First-principles data

formula  symmetry  case  method  remark  result
monoclinic MgLi4  C2/m  +1.5% equibiaxial strain in (001)  LDA (VWN)  -  N(E) within ~0.2 eV of EF 0.508 states/eV per atom
monoclinic NiPd2ZrGe4  Pm  -  LDA  -  N(E) within ~0.2 eV of EF 0.485 states/eV per atom
hcp Ag  P63/mmc  +1.2% biaxial strain in the (10-10) plane  optB88-vdW  -  N(E) within ~0.2 eV of EF 0.280 states/eV per atom; Fermi velocity averaged over the Fermi surface 13.78 10⁵ m/s; mean biaxial stress (tension positive) 1.688 GPa
cubic Ru  Fm-3m  -  LDA  -  N(E) within ~0.2 eV of EF 1.021 states/eV per atom; Fermi velocity averaged over the Fermi surface 7.117 10⁵ m/s
NaCl-type ScSe  -  -  LDA  -  N(E) within ~0.2 eV of EF 0.560 states/eV per atom; Fermi velocity averaged over the Fermi surface 6.971 10⁵ m/s
theta-Ni2Si  P63/mmc  -  WC  -  N(E) within ~0.2 eV of EF 0.559 states/eV per atom
rhombohedral Zr2Hf2C3N  R-3m  +1% equibiaxial strain in (0001)  r2SCAN  -  N(E) within ~0.2 eV of EF 0.134 states/eV per atom; energy relative to the unstrained structure 4.159 meV per atom; mean biaxial stress (tension positive) 5.383 GPa
rhombohedral MnB2VO6  R-3  -  LAK  -  N(E) within ~0.2 eV of EF 0.326 states/eV per atom; spin polarisation in the vicinity of the Fermi level 100 %; highest spin moment of any atom 4.216 μ_B
monoclinic Se  C2/m  -  WC  doubtful: the k-mesh, or the interpolation on it, may be too coarse  N(E) within ~0.2 eV of EF 0.192 states/eV per atom; Fermi velocity averaged over the Fermi surface 6.174 10⁵ m/s
hexagonal TiClF  P63/mmc  -  LDA  -  N(E) within ~0.2 eV of EF 0.753 states/eV per atom; spin polarisation in the vicinity of the Fermi level 47.00 %; highest spin moment of any atom 0.460 μ_B
orthorhombic W5Ta3  Pmmm  -  LDA  -  N(E) within ~0.2 eV of EF 0.507 states/eV per atom; shear modulus (VRH average) 119.2 GPa; aggregate Young's modulus Y (VRH) 315.5 GPa; νH 0.323; longitudinal sound velocity vl (polycrystalline) 4.902 km s⁻¹; transverse acoustic velocity vT in polycrystalline form 2.505 km s⁻¹
rhombohedral Hf5CN4  R-3m  -  PBEsol  -  N(E) within ~0.2 eV of EF 0.286 states/eV per atom